formula & system & method & remark & thermochemical threshold at 0 K [eV] \\
\hline
gas-phase dissociative ionization e⁻ + Zn(OH)(Me-amd) → Zn(Me-amd) + OH⁺ + 2 e⁻ & Me-amd: N,N'-dimethylacetamidinato & B2GP-PLYP-D3(BJ)//ωB97X-D3(BJ) & not checked against measurements & 17.18 \\